Computed values

Calculations on SbP3O9 (C2221, #20) with r2SCAN yield an energy above hull of 9 meV/atom, a cohesive energy of 5.03 eV/atom, a density of 3.45 g/cm³ and a formation energy with spin-orbit coupling of -2.086 eV/atom.
With r²SCAN+rVV10, we obtain for Rb2CoTe2 (Ibam) an energy above hull of 32 meV/atom, a cohesive energy of 3.13 eV/atom, a density of 4.33 g/cm³ and a formation energy with spin-orbit coupling of -0.788 eV/atom.